Calculated properties

- WMo3N4 (P-3m1): r²SCAN D(E) averaged from about 0.2 eV below to about 0.2 eV above EF 0.415 states/eV per atom
- PdSn intermetallic (Pm-3m): PBEsol D(E) averaged from about 0.2 eV below to about 0.2 eV above EF 0.451 states/eV per atom, average Fermi velocity 8.311 10⁵ m/s, energy difference ΔE with respect to the Pnma phase 171.9 meV atom⁻¹
- Zr5C2N3 (R-3m): rVV10 D(E) averaged from about 0.2 eV below to about 0.2 eV above EF 0.254 states/eV per atom
- Sn2PbSi (P-4m2), on the lattice of Sn2GeSi: PBEsol D(E) averaged from about 0.2 eV below to about 0.2 eV above EF 0.083 states/eV per atom
- NiAs-type ZrTe (P63/mmc): r²SCAN D(E) averaged from about 0.2 eV below to about 0.2 eV above EF 0.370 states/eV per atom
- RuFe intermetallic (R-3m): PBEsol (remark: not the ground state) D(E) averaged from about 0.2 eV below to about 0.2 eV above EF 1.234 states/eV per atom, average Fermi velocity 3.836 10⁵ m/s, spin polarisation in the vicinity of the Fermi level -1.10 %, maximum spin magnetic moment on a single atom 2.087 Bohr magnetons
- Ti2CN (R-3m), +1% biaxial strain in the (0001) plane: WC D(E) averaged from about 0.2 eV below to about 0.2 eV above EF 0.336 states/eV per atom, average Fermi velocity 5.856 10⁵ m/s
- RuCoPdNi (Pmmm): PBEsol D(E) averaged from about 0.2 eV below to about 0.2 eV above EF 1.403 states/eV per atom, spin polarisation in the vicinity of the Fermi level -15.17 %, maximum spin magnetic moment on a single atom 1.849 Bohr magnetons
- GeSb2Se2Te2 (R3m): PBEsol (remark: doubtful) D(E) averaged from about 0.2 eV below to about 0.2 eV above EF 0.192 states/eV per atom
- tantalum vanadium sulfide (TaVS5) (I4mm), under 4 GPa: PBEsol D(E) averaged from about 0.2 eV below to about 0.2 eV above EF 0.527 states/eV per atom
- MnFeCo2Ni4 intermetallic (C2/m), -2.4% strain applied along the [001] axis: PBEsol D(E) averaged from about 0.2 eV below to about 0.2 eV above EF 1.056 states/eV per atom, spin polarisation in the vicinity of the Fermi level -12.07 %, maximum spin magnetic moment on a single atom 2.754 Bohr magnetons, strain energy Es 5.721 meV atom⁻¹, uniaxial normal stress (compression negative) -7.662 GPa
- Nb6CoCu intermetallic (Pm-3), +1.6% uniaxial deformation along [001], cell otherwise fixed: PBEsol D(E) averaged from about 0.2 eV below to about 0.2 eV above EF 0.962 states/eV per atom, strain energy Es 4.386 meV atom⁻¹, uniaxial normal stress (compression negative) 5.717 GPa
- zinc gallium carbide (Zn2Ga2C3) (R3m): revTPSS D(E) averaged from about 0.2 eV below to about 0.2 eV above EF 0.466 states/eV per atom
- titanium molybdenum iridium silicide (Ti2MoIrSi4) (Pm), (001) plane strained biaxially by -3%: PBE (remark: doubtful: the average over energy may be far from the value at the Fermi level itself, and can even change the other way) D(E) averaged from about 0.2 eV below to about 0.2 eV above EF 0.491 states/eV per atom
- PdNi3Al4 intermetallic (P4/mmm): vdW-DF-C09 D(E) averaged from about 0.2 eV below to about 0.2 eV above EF 0.381 states/eV per atom
- GaAl3N2As2 (Fmm2), sheared by +3% between the [001] and [010] axes: PBE D(E) averaged from about 0.2 eV below to about 0.2 eV above EF 0.158 states/eV per atom, strain energy Es 3.215 meV atom⁻¹, shear stress component 2.106 GPa
- In2NP (P-6m2): r2SCAN+rVV10 (remark: doubtful) D(E) averaged from about 0.2 eV below to about 0.2 eV above EF 0.135 states/eV per atom
- Au3In2 intermetallic (P-3m1), under biaxial strain of +2% in the (0001) plane, other dimensions fixed: PBEsol D(E) averaged from about 0.2 eV below to about 0.2 eV above EF 0.308 states/eV per atom
- antiperovskite InSc3B (Pm-3m), under 12 GPa: AM05 D(E) averaged from about 0.2 eV below to about 0.2 eV above EF 1.091 states/eV per atom
- Pb2CGe (R3m): PBE D(E) averaged from about 0.2 eV below to about 0.2 eV above EF 0.406 states/eV per atom, average Fermi velocity 8.604 10⁵ m/s
- titanium aluminum nitride (TiAl3N4) (Pm): PBE D(E) averaged from about 0.2 eV below to about 0.2 eV above EF 0.326 states/eV per atom, spin polarisation in the vicinity of the Fermi level 84.66 %, maximum spin magnetic moment on a single atom 0.506 Bohr magnetons
- iridium platinum silicide (IrPt3Si4) (Pm), in the unit cell of IrNi3Si4: PBEsol D(E) averaged from about 0.2 eV below to about 0.2 eV above EF 0.184 states/eV per atom
- MoRu intermetallic (P-6m2), -1% strain applied along the [11-20] axis: LDA D(E) averaged from about 0.2 eV below to about 0.2 eV above EF 0.885 states/eV per atom, average Fermi velocity 5.172 10⁵ m/s
- HfTi2Fe intermetallic (P4/mmm): LDA D(E) averaged from about 0.2 eV below to about 0.2 eV above EF 1.070 states/eV per atom, average Fermi velocity 2.999 10⁵ m/s